Calculated properties

Task: estimate the r2SCAN+rVV10 result for the reaction Cl(surface) + 1/2 F2(g) → F(surface) + 1/2 Cl2(g) on Ge(100)-(2×1):Cl (one Cl on each dimer atom) with 1.6 Cl per nm² replaced by F (1.28 nm² surface cell) (remark: this method missed its lab check on metals).
Answer: integral reaction energy at this coverage, averaged from zero coverage -1.51 eV

Task: estimate the r2SCAN+rVV10 result for the reaction 1/2 Br2(g) → Br(surface) on initially clean Si(111)-(2×2) adatom–rest-atom surface after adsorption of 2.6 Br atoms per nm² (1.53 nm² surface cell) (remark: this method missed its lab check on metals).
Answer: integral reaction energy at this coverage, averaged from zero coverage -2.45 eV and avg. reaction energy, initial coverage 1.3 nm⁻², final coverage as stated -2.48 eV

Q: What does RPBE//r2SCAN+rVV10 give for the reaction HF(g) → HF(surface, split or whole) on initially bare α-MoO3(010), after adsorbing 10.8 HF per nm² (1.29 nm² cell) (remark: not checked against measurements; a rebuilt layer, which a real surface needn't reach; the slab may be too thin)?
A: The integral reaction energy at this coverage, averaged from zero coverage is -0.26 eV and the avg. reaction energy, initial coverage 7.0 nm⁻², final coverage as stated is -0.16 eV.

Task: estimate the r2SCAN+rVV10 result for the reaction 1/2 N2(g) → N(surface) on N adsorbed on clean Ru(10-10), coverage 6.5 nm⁻² (0.92 nm² surface cell) (remark: this method missed its lab check; r2SCAN+rVV10's magnetism here may be an artefact).
Answer: integral reaction energy at this coverage, averaged from zero coverage -0.73 eV and avg. reaction energy, initial coverage 4.4 nm⁻², final coverage as stated -0.52 eV

Task: estimate the r2SCAN+rVV10 result for the reaction H(surface) + HCl(g) → Cl(surface) + H2(g) on 4H-SiC(000-1)–H (one H per topmost C) after Cl substitution at 1.0 sites per nm² (0.98 nm² surface cell) (remark: this method missed its lab check on metals; on the hexagonally stacked one of this polytype's two terraces).
Answer: integral reaction energy at this coverage, averaged from zero coverage 0.68 eV

Task: estimate the r2SCAN+rVV10 result for the reaction H2S(g) → S(surface) + H2(g) on TiN(100) slab, initially bare, with S surface coverage of 11.2 atoms per square nanometre (0.71 nm² surface cell) (remark: not checked against measurements; a rebuilt layer, which a real surface needn't reach).
Answer: integral reaction energy at this coverage, averaged from zero coverage -0.43 eV

Task: estimate the RPBE//r2SCAN+rVV10 result for the reaction 1/2 H2(g) → H(surface) on ZrN(100) slab, initially bare, with H surface coverage of 28.6 atoms per square nanometre (0.84 nm² surface cell) (remark: not checked against measurements; a rebuilt layer, which a real surface needn't reach).
Answer: integral reaction energy at this coverage, averaged from zero coverage 0.08 eV and avg. reaction energy, initial coverage 19.1 nm⁻², final coverage as stated 0.12 eV

Task: estimate the rev-vdW-DF2//r2SCAN+rVV10 result for the reaction HBr(g) → Br(surface) + 1/2 H2(g) on Br adsorbed on clean Mo(211), coverage 4.1 nm⁻² (0.97 nm² surface cell) (remark: r2SCAN+rVV10 missed its lab check; r2SCAN+rVV10's magnetism here may be an artefact).
Answer: integral reaction energy at this coverage, averaged from zero coverage -2.62 eV

Q: What does RPBE//r2SCAN+rVV10 give for the reaction O(surface) + 2 HCl(g) → 2 Cl(surface) + H2O(g) on m-WO3(001), clean before modification, with 2.8 O nm⁻² converted to 2 Cl each (1.08 nm² surface cell) (remark: not checked against measurements)?
A: The integral reaction energy at this coverage, averaged from zero coverage is 0.40 eV and the avg. reaction energy, initial coverage 1.8 nm⁻², final coverage as stated is 0.44 eV.

Task: estimate the RPBE//r2SCAN+rVV10 result for the reaction O(g) → O(surface) on O adsorbed on clean Ta(110), coverage 6.5 nm⁻² (0.92 nm² surface cell) (remark: r2SCAN+rVV10 missed its lab check).
Answer: integral reaction energy at this coverage, averaged from zero coverage -7.43 eV

Q: What does RPBE//r2SCAN+rVV10 give for the reaction 1/2 S2(g) → S(surface) on S adsorbed on clean Rh(111), coverage 12.1 nm⁻² (0.75 nm² surface cell) (remark: r2SCAN+rVV10 missed its lab check; a rebuilt layer, which a real surface needn't reach; r2SCAN+rVV10's magnetism here may be an artefact)?
A: The integral reaction energy at this coverage, averaged from zero coverage is -1.53 eV and the avg. reaction energy, initial coverage 8.0 nm⁻², final coverage as stated is -0.73 eV.

Task: estimate the rev-vdW-DF2//r2SCAN+rVV10 result for the reaction HF(g) → HF(surface, split or whole) on restructured a-Si3N4 bearing F and NH, with 5.2 HF nm⁻² adsorbed (1.16 nm² surface cell) (remark: not checked against measurements; a rebuilt layer, which a real surface needn't reach; its edge-sharing tetrahedra may be unusually reactive; one patch of a glass that a learned potential made).
Answer: integral reaction energy at this coverage, averaged from zero coverage -1.83 eV and avg. reaction energy, initial coverage 3.4 nm⁻², final coverage as stated -1.08 eV

Q: What does RPBE//r2SCAN+rVV10 give for the reaction N(surface) + 3 HF(g) → 3 F(surface) + NH3(g) on GaN(0001) with a 3:4 F:top-layer Ga ratio, after substitution of 1.0 N nm⁻² by 3 F apiece (1.05 nm² surface cell) (remark: not checked against measurements; a rebuilt layer, which a real surface needn't reach; the polar slab has an unscreened field)?
A: The integral reaction energy at this coverage, averaged from zero coverage is -1.81 eV.

Task: estimate the rev-vdW-DF2//r2SCAN+rVV10 result for the reaction H2S(g) → S(surface) + H2(g) on S adsorbed on clean Ag(111), coverage 4.6 nm⁻² (0.86 nm² surface cell) (remark: r2SCAN+rVV10 missed its lab check; a rebuilt layer, which a real surface needn't reach).
Answer: integral reaction energy at this coverage, averaged from zero coverage -0.43 eV

Q: What does HSE06//r2SCAN+rVV10 give for the reaction HCl(g) → HCl(surface, split or whole) on hydroxylated α-Al2O3(1-102), with 4.1 terminal OH and 4.1 bridging OH per nm², after adsorbing 4.9 HCl per nm² (1.22 nm² surface cell) (remark: not checked against measurements; the starting surface has a lower form)?
A: The integral reaction energy at this coverage, averaged from zero coverage is -1.45 eV and the avg. reaction energy, initial coverage 3.3 nm⁻², final coverage as stated is -0.78 eV.

Task: estimate the HSE06//r2SCAN+rVV10 result for the reaction OH(surface) + 1/2 Cl2(g) → Cl(surface) + 1/2 O2(g) + 1/2 H2(g) on tetragonal SrTiO3(001), SrO-ended, hydroxylated and restructured, bearing OH bridged between two Sr as well as lattice OH, with 0.8 OH nm⁻² replaced by Cl (1.21 nm² surface cell) (remark: not checked against measurements).
Answer: integral reaction energy at this coverage, averaged from zero coverage 0.49 eV

Task: estimate the RPA@PBEsol//r2SCAN+rVV10 result for the reaction 1/2 Br2(g) → Br(surface) on InP(110) slab, initially bare, with Br surface coverage of 12.2 atoms per square nanometre (1.47 nm² surface cell) (remark: r2SCAN+rVV10 missed its lab check on metals; a rebuilt layer, which a real surface needn't reach).
Answer: integral reaction energy at this coverage, averaged from zero coverage -1.25 eV

Task: estimate the r2SCAN+rVV10 result for the reaction HCl(g) → HCl(surface, split or whole) on α-quartz SiO2(10-10) with 7.6 vicinal silanols per nm², after adsorbing 3.1 HCl per nm² (1.31 nm² surface cell) (remark: not checked against measurements).
Answer: integral reaction energy at this coverage, averaged from zero coverage -0.46 eV and avg. reaction energy, initial coverage 1.5 nm⁻², final coverage as stated -0.48 eV

Task: estimate the RPBE//r2SCAN+rVV10 result for the reaction 1/2 H2(g) → H(surface) on initially bare Nb(110), after adsorbing 6.5 H per nm² (0.92 nm² cell) (remark: r2SCAN+rVV10 missed its lab check).
Answer: integral reaction energy at this coverage, averaged from zero coverage -0.84 eV and avg. reaction energy, initial coverage 4.3 nm⁻², final coverage as stated -0.86 eV